Q: What does rev-vdW-DF2 give for SiH3SiH adsorbed on Ni/Si-terminated NiSi(010) (axes b < a < c)?
A: The shortest bond from adsorbate Si to surface Si is 2.29 Å, the shortest bond from adsorbate Si to surface Ni is 2.31 Å, the shortest bond from adsorbate H to surface Ni is 1.63 Å, the longest Si-H bond length within the adsorbate is 1.69 Å and the Si-Si bond length within the adsorbate is 2.60 Å.